Q: What does MACE-MPA-0 (machine-learned potential) give for Fe2CoMn (space group P4/mmm)?
A: The ΔHf is 0.05 eV atom⁻¹.

Q: What does DFT (PBEsol) give for Al2TiBi3O9 (space group P4/mmm)?
A: The volume is 11.2 Å³ per atom.

Task: estimate the r2SCAN meta-GGA result for aluminum nitride (AlN) (space group Fm-3m).
Answer: modulus of rigidity (Hill average) 243.5 GPa, polycrystalline Young's modulus (Hill) 565.6 GPa, C11 476.5 GPa, C12 179.3 GPa and C44 339.0 GPa
In the lab, AlN (P63mc) shows a shear modulus of 137 GPa (ceramic, 298 K). In the lab, AlN (phase not stated) shows a Young's modulus of 310 GPa (ceramic, liquid-phase sintered).

Task: estimate the DFT (PBEsol) result for NbZrCN (space group P4/mmm) (remark: without LO-TO splitting).
Answer: ω_max(Γ) 607 cm-1

Q: What does DFT (PBEsol) give for ordered In0.5Al0.25Ga0.25N (space group Cm) (under biaxial strain of -1% in the (100) plane)?
A: The volume is 12.9 Å³ per atom.

Task: estimate the DFT (PBEsol) result for cubic PbTiO3 (space group Pm-3m) (started as Pmmm).
Answer: lowest zone-center optical phonon frequency (negative if imaginary) -147.9 cm-1, ε∞ (isotropic average) 8.637, n_avg (long-wavelength limit, mean over directions) 2.939 and signed birefringence (nε − nω) 0.000
Experimentally, PbTiO3 (P4mm) has an electronic permittivity of 7 (300 K) and a refractive index of 2.6977 (at 589 nm).

Task: estimate the DFT-LDA result for In4HfZrSi2O14 (space group Cm).
Answer: ΔHf -2.65 eV atom⁻¹

Task: estimate the DFT (PBE) result for a 2D sheet of nickel bromide (NiBr2) (uniaxial strain εyy = +2%, y in-plane and ⊥ shortest lattice vector).
Answer: electron affinity (EA) 5.24 eV

Task: estimate the r2SCAN meta-GGA result for SnTi2Pb3O9 (space group P4/mmm) (pressure: 3 GPa) (remark: doubtful).
Answer: hole effective mass (harmonic mean over directions) 0.499 m₀

Task: estimate the r2SCAN meta-GGA result for MoTi2N3 (space group Immm) (pressure: 8 GPa).
Answer: volume 9.5 Å³ per atom

Task: estimate the PBE0@PBE result for yttrium orthoaluminate (YAlO3) (space group I4/mcm).
Answer: calculated direct gap Eg,dir 6.295 eV

Task: estimate the DFT (PBEsol) result for NiCoHfSi2 (space group P4_2/mmc).
Answer: ΔHf -0.82 eV atom⁻¹